Simulation summary

Q: What does r²SCAN+rVV10 with HSE06 band edges give for a silicon vacancy in Ge2SiAs3 [C2/m] (remark: further charges may be stable)?
A: The N_unpaired (q = 0) is 0.00, the N_unpaired (q = -1) is 1 and the N_unpaired (q = -2) is 0.00.